Simulation summary

When FeRh$_{3}$O$_{6}$ (space group R3, No. 146) is calculated with r2SCAN meta-GGA, the maximum atomic magnetic moment μ$_{max}$ is 3.77 μB, the magnetization is 0.00 T and the energy advantage of parallel spin alignment over the best alternative arrangement is -7.5 meV per magnetic atom.

When sigma-nickel pyrophosphate (space group P2$_{1}$/c, No. 14) is calculated with r2SCAN+U, the maximum atomic magnetic moment μ$_{max}$ is 1.74 μB, the magnetization is 0.00 T and the energy advantage of parallel spin alignment over the best alternative arrangement is -3 meV per magnetic atom.

We ran r2SCAN+rVV10 on Pb3Cu3(PO4)4 (space group C2/c) (remark: the magnetic order is undecided) and found that its maximum atomic magnetic moment μ$_{max}$ is 0.71 μB, its magnetization is 0.03 T and its energy advantage of parallel spin alignment over the best alternative arrangement is -7 meV per magnetic atom.

We ran r2SCAN+U on La$_{2}$NiO$_{5}$ (space group Cccm, No. 66) and found that its maximum atomic magnetic moment μ$_{max}$ is 0.93 μB, its magnetization is 0.11 T, its abs(P(E$_{F}$)) is 41 % and its energy advantage of parallel spin alignment over the best alternative arrangement is 7 meV per magnetic atom.